AlCoNbNi [P4/nmm] | PBEsol+SOC | density of states within about 0.4 eV of the Fermi energy: 0.728 states/eV per atom | highest atom-resolved orbital moment mL in absolute value: 0.042 μB | E − E(F4̄3m ordering): -18.84 meV atom⁻¹
Cu₄MoTi₅ [P4/mmm], lattice parameters set to Ti₅MoRu₄ values | r²SCAN | density of states within about 0.2 eV of the Fermi energy: 0.790 states/eV per atom | spin polarisation near the Fermi level: 2.37 % | maximum site-projected spin moment: 0.825 μB
AlGaRh₂Ta₂ [P6̄m2] | MACE-MPA-0 (machine-learned potential) | volume: 15.4 Å³ per atom
KO₆RbU₂ [Fm3̄m] | r²SCAN | maximum site-projected spin moment: 1.083 μB | median photon energy of the optical transitions: 7.157 eV